First-principles data

When stannite-type Cu₂ZnSnSe₄ (under biaxial strain of -2.4% in the (110) plane) is calculated with DFT-PBE, the energy relative to the unstrained cell is 8.808 meV/atom and the mean in-plane stress, positive in tension is -2.494 GPa. When Cd₃S₂Se in C2/m, monoclinic (-3.6% biaxial strain parallel to (001), zero out-of-plane strain) is calculated with DFT-PBEsol, the energy relative to the unstrained cell is 33.60 meV/atom and the mean in-plane stress, positive in tension is -7.603 GPa.